Calculated properties

Formula; Space group; Case; Functional; Remark; Result
otherwise H-covered InN(000-1); -; reaction C2H5* + H* → C2H6(g) (recombinative desorption) at two neighbouring top atoms (N-C2H5 and N-H), H on three top atoms in four, 1.30 nm² cell; r2SCAN+rVV10; -; zero-point correction to the reaction energy (to the separated products) -0.13 eV
Ga-for-W substitution in amorphous Ta40W35Si25; -; mean over sites; RPBE on r2SCAN geometries; "not checked against measurements; a learned potential made the glass; only 1 site gave a value; sites were chosen for an easy hop of the host's atom"; "binding energy to a neighbouring W vacancy (positive if they attract) 0.14 eV; barrier to hop into a neighbouring W vacancy 1.59 eV; activation energy of the vacancy hop relative to W's own (barrier difference less binding) -1.14 eV"
formation of Mo5Si3(s) + 3 SiI4(g) + 30 CO(g) + 6 H2(g) from 5 Mo(CO)6(g) + 6 SiH2I2(g); -; -; CCSD(T) with measured sublimation enthalpies and rev-vdW-DF2's formation energy of the solid; -; reaction enthalpy at 298 K 9.04 eV
Al3Os2; #139; freestanding 2.2 nm (110) film, 10 atomic layers, 300 K, current along [1-1-1]; PBEsol + non-self-consistent spin-orbit coupling on rescaled r2SCAN geometries; not checked against measurements; "ballistic conductance per width 6.73 G₀/nm; ballistic conductance per cross-sectional area 0.238 ×10¹⁵ S/m²; ratio to the bulk's ballistic conductance per area 0.823; ratio to the bulk's conductivity (at the same constant relaxation time) 0.444"
m-ZrO2; -; Al-N pair (Al_Zr–N_O), charge +3, spin 1/2, on the O site with 3 Zr at a mean 2.09 Å, about C1 symmetry, nucleus: Zr with 7 O at 2.07 to 2.31 Å, 3.23 Å from the atom with the most spin; r2SCAN on HSE06 geometries; "the isotropic part is numerically unsure by about 3 MHz; the isotropic part lacks core polarization; in a test radical the isotropic part was over 25% off the all-electron value"; isotropic ⁹¹Zr hyperfine coupling a -19.9 MHz
O(2×1)/Mo(110) with threefold-hollow adsorption at θ_O = 0.5; -; "C atom (in C11H19O2; bonded to O and 2 C; one of 2 alike) of reacted 2,2,6,6-tetramethyl-3,5-heptanedione (enol) (split into C11H19O2 (on Mo) and H (on O)), coverage 0.55 per nm²"; r2SCAN+rVV10; other products may be lower; "bond length C-O 1.30 Å; shortest bond length C-C 1.39 Å; longest bond length C-C 1.53 Å; height above the adsorbate-free surface's top heavy atom 1.9 Å"
fluorinated anatase TiO2(101), with 5.2 terminal F and 5.2 bridging F per nm²; -; etch step *TiF2 + HCl(g) → *TiF2-Cl + H (on 1 O) (HCl splitting its H-Cl bond), 1.16 nm² cell; r2SCAN+rVV10; charges from the smooth valence density; "total Bader charge of the atoms that came from the gas (at the transition state) 0.06 e; total Bader charge of the atoms that came from the gas (with the products adsorbed) 0.22 e"
unsupported 6-cation-layer (010) slab cleaved from ferroelectric o-HfO2 (Pca21); -; polar axis c, 2×1 cell, bare, doped with 2 Y for Hf and 1 O vacancy per 53 Å² cell, dopants in the second cation layer at the face with the higher vacuum level before doping; r2SCAN+rVV10; not checked against measurements; "mean change on doping in the bond vectors of cation layer 1 (counted from the face with the higher vacuum level before doping) 1.03 Å; mean change on doping in the bond vectors of cation layer 2 (counted from the face with the higher vacuum level before doping) 0.87 Å; mean change on doping in the bond vectors of cation layer 3 (counted from the face with the higher vacuum level before doping) 0.37 Å; mean change on doping in the bond vectors of cation layer 4 (counted from the face with the higher vacuum level before doping) 0.12 Å; mean change on doping in the bond vectors of cation layer 5 (counted from the face with the higher vacuum level before doping) 0.07 Å; mean change on doping in the bond vectors of cation layer 6 (counted from the face with the higher vacuum level before doping) 0.04 Å"
(110)-oriented ZnF2 surface; -; "top Zn atom (originally bonded to 5 F) carrying 1 dmae (the surface has 1 F fewer; dmae = 2-dimethylaminoethoxide), 1.65 nm² cell"; r2SCAN+rVV10; -; "Bader charge of the Zn atom 1.46 e; total Bader charge of the ligands -0.50 e; outward displacement of the Zn atom 0.30 Å; length of the Zn atom's shortest bond to the surface 2.05 Å; number of the Zn atom's remaining bonds to the surface 5"
adsorbed CF2 on Ge(110):H with every surface Ge site bearing one H; -; coverage 0.74 per nm², intact; HSE06-D3//r2SCAN+rVV10; "not checked against measurements; at best metastable, as a reacted form is lower in r2SCAN+rVV10"; adsorption energy (negative if bound) -0.13 eV
gaseous Ti(N(CH3)2)(HCOO)Cl2; -; -; ωB97X-D3(BJ); -; dipole moment 4.85 D
CdSe; #186; substitutional As solute on the Se site at the (0001) deformation fault (I2), charge -1; PBEsol on rescaled r2SCAN geometries (VASP); "not checked against measurements; uncertain by about 0.01 eV from the potential step across the fault"; "segregation energy (on the site nearest the fault plane, negative if bound, from the side of the polar fault on which the guest's energy is lower) 0.011 eV; segregation energy (on the lowest site near the fault, negative if bound, from the side of the polar fault on which the guest's energy is lower) -0.004 eV"